H2S on unpassivated ZrN(100), molecularly adsorbed at 0.73 per nm² / vdW-DF2 (remark: the program warned about an electronic state; at best metastable, as a reacted form is lower in r2SCAN+rVV10) / d_min(S_ads-Zr_surf): 2.92 Å